HSE06 run on rutile TiO2 (space group P42/mnm), Os on Ti's site, charge +1, spin 3/2, about D2h symmetry, nucleus: Ti with 6 O at 1.93 to 2.00 Å, 3.59 Å from the atom with the most spin, mean of 4 alike (remark: not checked against measurements) finished: quadrupole coupling constant eQV_zz/h for titanium-47 = -19.9 MHz, asymmetry parameter η = 0.60